r²SCAN gives AgPSe in Pnma (-0.8% biaxial strain in the (001) plane) a distance from phosphorus to the furthest atom in its first coordination sphere of 2.398 Å and a lattice strain perpendicular to the (001) planes of 0.876 %.